Computed values

Task: estimate the GGA-PBEsol result for HgZn3S4 (Cm) (remark: without LO-TO splitting).
Answer: ω_max(Γ) 331 cm^-1

Task: estimate the r2SCAN meta-GGA result for GaAlNP (P3m1, trigonal) (at the lattice parameters of GaAlNAs) (remark: without LO-TO splitting).
Answer: ω_max(Γ) 686 cm^-1

Task: estimate the r²SCAN+D3(BJ) result for YHOSe (P21/m) (remark: without LO-TO splitting).
Answer: ω_max(Γ) 3638 cm^-1

Task: estimate the r2SCAN meta-GGA result for Ca2BeSbBi (Cmc2_1, orthorhombic) (remark: without LO-TO splitting).
Answer: ω_max(Γ) 368 cm^-1